DFT results

| crystal | symmetry | functional | result |
|---|---|---|---|
| PdCu$_5$Y$_2$Ba$_4$O$_{14}$ | Fmmm, #69 | r²SCAN+U | Pd 4d PDOS per atom integrated over occupied states 8.3; Pd 4d-band center vs. E$_F$ (occupied states) -3.16 eV; O 2p PDOS per atom integrated over occupied states 5.1; O 2p-band center vs. E$_F$ (occupied states) -2.49 eV |
| InZnLa$_6$ | I4/mmm, #139 | r2SCAN | Fermi-level DOS projected onto La 5d orbitals (per eV per La atom) 0.70; Fermi-level DOS projected onto La 4f orbitals (per eV per La atom) 0.098; Fermi-level DOS projected onto Zn 3d orbitals (per eV per Zn atom) 0.008; Fermi-level DOS projected onto In 5s orbitals (per eV per In atom) 0.014; Fermi-level DOS projected onto In 5p orbitals (per eV per In atom) 0.65 |